DFT-r2SCAN run on tetragonal TaCoRh2 [P4/mmm, no. 123] finished: reflectance at 450 nm = 62 %, reflectance at 550 nm = 61 %, reflectance at 633 nm = 60 %, reflectance at 650 nm = 60 %
DFT-r2SCAN run on LiPdPb [P63/mmc] finished: reflectance at 450 nm = 55 %, reflectance at 550 nm = 58 %, reflectance at 633 nm = 75 %, reflectance at 650 nm = 77 %
DFT-r2SCAN run on rhombohedral BaMg2Ag4Al [R-3m, no. 166] finished: reflectance at 450 nm = 71 %, reflectance at 550 nm = 59 %, reflectance at 633 nm = 57 %, reflectance at 650 nm = 60 %
DFT-r2SCAN run on tetragonal Ta4NbCr [P4/mmm, no. 123] finished: reflectance at 450 nm = 52 %, reflectance at 550 nm = 52 %, reflectance at 633 nm = 51 %, reflectance at 650 nm = 52 %
DFT-r2SCAN run on Pd5Cu3 [Cmmm] finished: reflectance at 450 nm = 60 %, reflectance at 550 nm = 65 %, reflectance at 633 nm = 68 %, reflectance at 650 nm = 68 %
DFT-r2SCAN run on tetragonal NbRh2Pd [P4/mmm, no. 123] finished: reflectance at 450 nm = 65 %, reflectance at 550 nm = 65 %, reflectance at 633 nm = 63 %, reflectance at 650 nm = 64 %
DFT-r2SCAN run on hexagonal Hf3Cu2In3 [P-62m, no. 189] finished: reflectance at 450 nm = 52 %, reflectance at 550 nm = 52 %, reflectance at 633 nm = 57 %, reflectance at 650 nm = 57 %
DFT-r2SCAN run on trigonal RhPtSb2 [P-3m1, no. 164] finished: reflectance at 450 nm = 45 %, reflectance at 550 nm = 58 %, reflectance at 633 nm = 63 %, reflectance at 650 nm = 63 %
DFT-r2SCAN run on rhombohedral Hf4MnIr2 [R-3m, no. 166] finished: reflectance at 450 nm = 49 %, reflectance at 550 nm = 49 %, reflectance at 633 nm = 45 %, reflectance at 650 nm = 45 %
r²SCAN+rVV10 run on tetragonal BaMgAgSb2 [I-4m2, no. 119] finished: reflectance at 450 nm = 47 %, reflectance at 550 nm = 40 %, reflectance at 633 nm = 37 %, reflectance at 650 nm = 36 %
DFT-r2SCAN run on Pd5InAl2 [I4/mmm] finished: reflectance at 450 nm = 46 %, reflectance at 550 nm = 59 %, reflectance at 633 nm = 64 %, reflectance at 650 nm = 65 %
r²SCAN+rVV10 run on tetragonal Ga2BiAs [I-42d, no. 122] finished: reflectance at 450 nm = 40 %, reflectance at 550 nm = 43 %, reflectance at 633 nm = 46 %, reflectance at 650 nm = 47 %
DFT-r2SCAN run on Ni2PdPt [Cmmm] finished: reflectance at 450 nm = 63 %, reflectance at 550 nm = 68 %, reflectance at 633 nm = 70 %, reflectance at 650 nm = 71 %
DFT-r2SCAN run on ScNi4Cu2 [I4/mmm] finished: reflectance at 450 nm = 58 %, reflectance at 550 nm = 62 %, reflectance at 633 nm = 63 %, reflectance at 650 nm = 63 %
DFT-r2SCAN run on tetragonal BaRu2BP [I4mm, no. 107] finished: reflectance at 450 nm = 39 %, reflectance at 550 nm = 37 %, reflectance at 633 nm = 39 %, reflectance at 650 nm = 39 %
DFT-r2SCAN run on tetragonal Zn9GaAl2 [P4/mmm, no. 123] finished: reflectance at 450 nm = 78 %, reflectance at 550 nm = 74 %, reflectance at 633 nm = 92 %, reflectance at 650 nm = 94 %
DFT-r2SCAN run on tetragonal TiNbPt14 [P4/mmm, no. 123] finished: reflectance at 450 nm = 66 %, reflectance at 550 nm = 68 %, reflectance at 633 nm = 71 %, reflectance at 650 nm = 71 %
DFT-r2SCAN run on monoclinic Ca4MgAu [C2/c, no. 15] finished: reflectance at 450 nm = 66 %, reflectance at 550 nm = 74 %, reflectance at 633 nm = 76 %, reflectance at 650 nm = 76 %
DFT-r2SCAN run on BaCu3Ge2 [C2/m] finished: reflectance at 450 nm = 45 %, reflectance at 550 nm = 51 %, reflectance at 633 nm = 53 %, reflectance at 650 nm = 54 %
DFT-r2SCAN run on orthorhombic Sr2Ni4Ga3 [Cmce, no. 64] finished: reflectance at 450 nm = 49 %, reflectance at 550 nm = 56 %, reflectance at 633 nm = 59 %, reflectance at 650 nm = 59 %
DFT-r2SCAN run on rhombohedral Pt2CuAg [R-3m, no. 166] finished: reflectance at 450 nm = 57 %, reflectance at 550 nm = 61 %, reflectance at 633 nm = 65 %, reflectance at 650 nm = 66 %
DFT-r2SCAN run on BaNi2Zn [Pmma] finished: reflectance at 450 nm = 52 %, reflectance at 550 nm = 52 %, reflectance at 633 nm = 54 %, reflectance at 650 nm = 54 %
DFT-r2SCAN run on tetragonal EuTiO3 finished: reflectance at 450 nm = 15 %, reflectance at 550 nm = 10 %, reflectance at 633 nm = 8 %, reflectance at 650 nm = 9 %
DFT-r2SCAN run on CaRh2GeSi [I4mm] finished: reflectance at 450 nm = 41 %, reflectance at 550 nm = 50 %, reflectance at 633 nm = 50 %, reflectance at 650 nm = 51 %